Calculated properties

DFT-PBE run on PbSiGe [#8] finished: formation energy per atom = 0.25 eV per atom
DFT-PBE run on Ta2SiGe [Immm] finished: formation energy per atom = -0.14 eV per atom
DFT-PBEsol run on Hg2ZnSeTe2 [#44] finished: formation energy per atom = -0.27 eV per atom
DFT-PBEsol run on HfSiC2 [Pm] finished: formation energy per atom = -0.32 eV per atom